| Crystal | Case | Method | Remark | Result |
|---|---|---|---|---|
| amorphous indium-gallium oxide (3:1 In:Ga) | O atom (bonded to 4 In; 3.66 Å from the defect) at an O vacancy holding one H (charge +1; as H on metal; the missing O was bonded to 4 In; nearest metals In at 2.0 Å, In at 2.4 Å, In at 2.5 Å, In at 2.6 Å and In at 3.2 Å) | LAK on r²SCAN geometries | such values missed their lab check; a learned potential made the glass | quadrupole coupling C_Q of ¹⁷O -1.74 MHz |
| non-crystalline In–Ga–Zn oxide with [In]:[Ga]:[Zn] = 1:1:2 | O atom (bonded to 2 In and 2 Zn; 3.05 Å from the defect) (the lower in coupling of 2 such) at an O vacancy (charge 0; the missing O was bonded to 1 In, 1 Ga and 2 Zn; nearest metals In at 1.5 Å, Zn at 2.2 Å, Zn at 2.3 Å, Ga at 2.7 Å and Zn at 3.5 Å) | HSE06 on r²SCAN geometries | such values missed their lab check; a learned potential made the glass | quadrupole coupling C_Q of ¹⁷O 1.57 MHz |
| non-crystalline In–Ga–Zn oxide with [In]:[Ga]:[Zn] = 1:3:6 | O atom (bonded to 2 In and 2 Zn; 3.80 Å from the defect) at an O vacancy (charge +2; the missing O was bonded to 1 In and 3 Zn; nearest metals Zn at 2.2 Å, In at 2.4 Å, Zn at 2.8 Å, Ga at 3.0 Å and Zn at 3.0 Å) | LAK on r²SCAN geometries | such values missed their lab check; a learned potential made the glass | quadrupole coupling C_Q of ¹⁷O 2.36 MHz |
| non-crystalline In–Ga–Zn oxide with [In]:[Ga]:[Zn] = 3:1:2 | O atom (bonded to 2 In and 1 Ga at 1.84 to 2.18 Å), defect-free, quenched sample 2 | DFT (r2SCAN) | such values missed their lab check; a learned potential made the glass | quadrupole coupling C_Q of ¹⁷O 4.48 MHz; field-gradient asymmetry η 0.35 |
| am-InGaZnO4 | O atom (bonded to 3 In and 1 Zn; 3.56 Å from the defect) at interstitial H (charge -1; as a hydroxyl; nearest metals Ga at 2.6 Å, Zn at 2.6 Å, Zn at 2.7 Å, In at 3.0 Å and Ga at 3.2 Å) | HSE06 on r²SCAN geometries | such values missed their lab check; a learned potential made the glass; it may ionize in a larger cell; metals trap two of the electrons, and in HSE06 such forms are almost never as stable as charge +1; includes a lasting rearrangement of the glass | quadrupole coupling C_Q of ¹⁷O -2.31 MHz |
| amorphous indium-zinc oxide (1:3 In:Zn) | O atom (bonded to 4 Zn; 3.78 Å from the defect) at an O vacancy holding one H (charge -1; as H on metal; the missing O was bonded to 1 In and 3 Zn; nearest metals In at 1.4 Å, Zn at 1.8 Å, Zn at 2.1 Å, Zn at 2.7 Å and Zn at 3.3 Å) | HSE06 on r²SCAN geometries | such values missed their lab check; a learned potential made the glass; it may ionize in a larger cell; metals trap two of the electrons, and in HSE06 such forms are almost never as stable as charge +1 | quadrupole coupling C_Q of ¹⁷O 3.42 MHz |
| amorphous In-Zn oxide (In:Zn = 1:1) | O atom (bonded to 3 In and 1 Zn; 2.49 Å from the defect) at an O vacancy holding one H (charge -1; as H on metal; the missing O was bonded to 4 In; nearest metals In at 1.9 Å, In at 2.1 Å, In at 2.3 Å, In at 2.6 Å and Zn at 3.1 Å) | LAK on r²SCAN geometries | such values missed their lab check; a learned potential made the glass; it may ionize in a larger cell; metals trap two of the electrons, and in HSE06 such forms are almost never as stable as charge +1 | quadrupole coupling C_Q of ¹⁷O 2.43 MHz |
| amorphous indium-gallium oxide (1:5 In:Ga) | O atom (bonded to 3 Ga; 3.00 Å from the defect) at an O vacancy (charge +2; the missing O was bonded to 1 In and 3 Ga; nearest metals In at 2.0 Å, Ga at 2.2 Å, Ga at 2.4 Å, Ga at 2.8 Å and Ga at 3.3 Å) | DFT (r2SCAN) | such values missed their lab check; a learned potential made the glass; includes a lasting rearrangement of the glass | quadrupole coupling C_Q of ¹⁷O 5.62 MHz; field-gradient asymmetry η 0.59 |
| amorphous gallium-zinc oxide (5:1 Ga:Zn) | O atom (bonded to 3 Ga; 3.05 Å from the defect) (the lower in coupling of 2 such) at an O vacancy holding one H (charge +1; as H on metal; the missing O was bonded to 2 Ga and 2 Zn; nearest metals Ga at 1.9 Å, Zn at 2.0 Å, Zn at 2.3 Å, Ga at 2.4 Å and Ga at 3.2 Å) | HSE06 on r²SCAN geometries | such values missed their lab check; a learned potential made the glass; the sign means little, as η is near 1 | quadrupole coupling C_Q of ¹⁷O -5.67 MHz |
| non-crystalline In–Ga–Zn oxide with [In]:[Ga]:[Zn] = 1:3:2 | O atom (neighbours Ga at 1.92 Å (which has 4 O), Ga at 1.97 Å (4 O), In at 2.18 Å (5 O); 2.51 Å from the defect) at an O vacancy (charge +2; the missing O was bonded to 1 In and 2 Ga; nearest metals Ga at 2.3 Å, In at 2.3 Å, Ga at 2.8 Å, Ga at 3.2 Å and Ga at 3.2 Å) | HSE06 on r²SCAN geometries | such values missed their lab check; a learned potential made the glass | quadrupole coupling C_Q of ¹⁷O 6.34 MHz; field-gradient asymmetry η 0.55 |
| non-crystalline In–Ga–Zn oxide with [In]:[Ga]:[Zn] = 1:1:4 | O atom (neighbours Ga at 1.80 Å (which has 4 O), Zn at 1.96 Å (4 O), In at 2.16 Å (5 O); 2.72 Å from the defect) at interstitial H (charge -1; as H on metal; nearest metals Zn at 1.6 Å, Zn at 1.9 Å, Zn at 2.6 Å, Zn at 2.8 Å and Zn at 2.9 Å) | LAK on r²SCAN geometries | such values missed their lab check; a learned potential made the glass; usually not the lowest form at this charge; includes a lasting rearrangement of the glass | quadrupole coupling C_Q of ¹⁷O 4.40 MHz; field-gradient asymmetry η 0.44 |
| amorphous In-Ga-Zn oxide (In:Ga:Zn = 5:1:6) | O atom (of a hydroxyl; neighbours In at 2.13 Å (which has 5 O), In at 2.21 Å (5 O), In at 2.47 Å (6 O); H at 1.006 Å; 1.01 Å from the defect) at an O vacancy holding two H (charge +2; as one H on metal and a hydroxyl; the missing O was bonded to 3 In; nearest metals In at 2.0 Å, In at 2.3 Å, In at 2.6 Å, In at 2.9 Å and In at 3.3 Å) | LAK on r²SCAN geometries | such values missed their lab check; a learned potential made the glass; the sign means little, as η is near 1 | quadrupole coupling C_Q of ¹⁷O -4.12 MHz; field-gradient asymmetry η 0.80 |